Calculated properties

transition-state theory on r²SCAN+rVV10 gives a single Ni atom adsorbed on Cu(110) at a biaxial strain of −3% (remark: not checked against measurements; the prefactor is assumed, and may be tenfold off) a rate per path of exchange with a surface atom (25 °C) of 2.6e+09 s⁻¹, a rate per path of exchange with a surface atom (100 °C) of 1.2e+10 s⁻¹, a rate per path of exchange with a surface atom (250 °C) of 7e+10 s⁻¹ and a rate per path of exchange with a surface atom (400 °C) of 1.9e+11 s⁻¹. r²SCAN+rVV10 gives Nb_5 cluster on the clean ZrN(100) surface (putative global minimum, unreacted with the surface) (remark: this method missed its lab check) a binding energy per atom against isolated adatoms (positive if bound) of 1.49 eV, an energy per atom relative to the bulk metal of 1.40 eV, a binding energy per atom against free atoms (positive if bound) of 5.36 eV and an energy to split into adsorbed clusters of 3 and 2 atoms of 2.27 eV.